The N_O defect (next to 1 W) in ordered W₀.₅Mo₀.₅O₃ (No. 129) (1 of 24 replaced) was studied in optB88-vdW (remark: doubtful: it includes the strain energy of another functional's geometry), where its substitution energy equals 4.47 eV.
Within LDA, Br substituting for Se (site 1 of 2) in Bi3Te2Se (P3m1) (1 in 6) (remark: doubtful: it includes the strain energy of another functional's geometry) is found to have a substitution energy of -0.26 eV.
In substituting for Sn in ZrSnS3Se (P3m1) (1 in 4) was studied in PBE+D3(BJ), where its substitution energy equals 0.65 eV.
Within PBEsol, the Se_I defect in CsCl-type rubidium iodide (1 of 16 replaced) (remark: doubtful: it includes the strain energy of another functional's geometry) is found to have a substitution energy of 2.73 eV.
The Cd_Mn defect (site 1 of 2) in trimanganese tetraoxide (No. 141) (1 of 12 replaced) was studied in PBE (remark: not the ground state), where its substitution energy equals 0.70 eV.
Within r2SCAN, F substituting for O in CsO2 (I4/mmm) (under -2% of biaxial strain in the (001) plane, 1 in 16) is found to have a substitution energy of -1.13 eV.
Ge substituting for Si in Li2Si (R-3m) (1 in 8) was studied in r2SCAN, where its substitution energy equals -0.37 eV.
The Hg_Al defect in AlPdLi₂ (No. 216) (1 of 8 replaced) was studied in vdW-DF-cx (remark: doubtful: it includes the strain energy of another functional's geometry), where its substitution energy equals -0.10 eV.
Within PET-OMat-S (machine-learned potential), Hg substituting for Al (11-fold site) in Cu2Al3 (P-3m1) (under +1.6% of biaxial strain in the (0001) plane, 1 in 27) is found to have a substitution energy of 0.54 eV.
Within PBEsol, the Cr_Mo defect in Al₅Mo (No. 167) (1 of 8 replaced) (remark: doubtful: it includes the strain energy of another functional's geometry) is found to have a substitution energy of 0.92 eV.
A vanadium dopant on a P site in PAsO₄ (No. 62) (1 of 8 replaced) was studied in r2SCAN+rVV10 (remark: doubtful: it includes the strain energy of another functional's geometry), where its substitution energy equals -0.26 eV.
Within r2SCAN, the Ga_Sn defect in MgSnO₂ (No. 11) (1 of 8 replaced) (remark: doubtful: it includes the strain energy of another functional's geometry) is found to have a substitution energy of 0.59 eV.
Within PET-OMat-S+D3(BJ) (machine-learned potential), the Cl_S defect (next to 3 Mo) in MoW₃S₂Se₆ (No. 156) (1 of 6 replaced) is found to have a substitution energy of 0.49 eV.
Within PBE, the Ge_As defect (next to 2 Al and 2 Ga) in AlGa₂As₃ (No. 44) (1 of 15 replaced) (remark: doubtful) is found to have a substitution energy of 1.50 eV.
Within MACE-MPA-0+D3(BJ) (machine-learned potential), the Sc_Al defect in BAlP₂ (No. 156) (1 of 9 replaced) is found to have a substitution energy of -0.13 eV.
Within PBEsol, the As_O defect (next to 3 Si) in ordered Sn₀.₂₅Si₀.₇₅O₂ (No. 65) (1 of 32 replaced) is found to have a substitution energy of 8.76 eV.
Within PBEsol, the Co_Pd defect in ThCr2Si2-type Pd₂BaAs₂ (1 of 10 replaced) is found to have a substitution energy of 0.79 eV.
Within LDA, the N_O defect in Y₂CO (No. 166) (1 of 7 replaced) (remark: doubtful: it includes the strain energy of another functional's geometry) is found to have a substitution energy of 3.49 eV.
The Bi_Ge defect in PbSiGe₂ (No. 115) (1 of 16 replaced) was studied in LDA (remark: doubtful: it includes the strain energy of another functional's geometry), where its substitution energy equals 0.77 eV.
Within LDA, Sn substituting for Ti in cubic SrTiO3 (Pm-3m) (1 in 8) is found to have a substitution energy of 5.17 eV.
The Ge_Sb defect in InMg₄Sb (No. 166) (1 of 4 replaced) was studied in rSCAN (remark: doubtful: it includes the strain energy of another functional's geometry), where its substitution energy equals 0.15 eV.
Ge substituting for Ga in GaAl3N4 (P3m1) (1 in 4) was studied in PBEsol, where its substitution energy equals 2.65 eV.
Within PBEsol, the Zn_Cu defect in CuRbTe (No. 129) (1-in-8 doping, with +1% equibiaxial strain parallel to (001)) (remark: doubtful: it includes the strain energy of another functional's geometry) is found to have a substitution energy of 0.08 eV.
Within PBE, the Sn_Al defect (site 1 of 2) in Al₂InP₃ (No. 156) (1 of 8 replaced) (remark: doubtful: it includes the strain energy of another functional's geometry) is found to have a substitution energy of 1.90 eV.
Te substituting for Sb in Al4Sb3As (P-43m) (1 in 12) was studied in LDA (remark: doubtful: it includes the strain energy of another functional's geometry), where its substitution energy equals 0.47 eV.
Within PBE, the W_Zr defect in Zr₃O (No. 182) (1 of 18 replaced) (remark: doubtful: it includes the strain energy of another functional's geometry) is found to have a substitution energy of 1.94 eV.
A vanadium dopant on a Mo site in molybdenum diphosphide (No. 194) (1 of 8 replaced) was studied in PBEsol (remark: doubtful: it includes the strain energy of another functional's geometry), where its substitution energy equals 0.05 eV.
The Al_Zn defect in Zn₄Li₄AsP₃ (No. 215) (1 of 8 replaced) was studied in PET-MAD-S 1.6 (machine-learned potential), where its substitution energy equals 0.23 eV.
Within PBE, the Bi_Te defect (site 2 of 2) in IrSeTe (No. 146) (1 of 8 replaced) is found to have a substitution energy of -0.04 eV.
Within optB88-vdW, the Sb_Si defect (site 1 of 2) in ordered Ge₀.₂₅Si₀.₇₅O₂ (No. 5) (1 of 12 replaced) (remark: doubtful: it includes the strain energy of another functional's geometry) is found to have a substitution energy of 6.94 eV.
Within TPSS, the Pb_In defect (site 1 of 2) in In₂CuAgTe₄ (No. 82) (1 of 8 replaced) (remark: doubtful: it includes the strain energy of another functional's geometry) is found to have a substitution energy of 0.81 eV.
Within PET-OMat-S (machine-learned potential), P substituting for Se (3-fold site) in Nb4VSe8 (P63/mmc) (1 in 16) is found to have a substitution energy of 1.27 eV.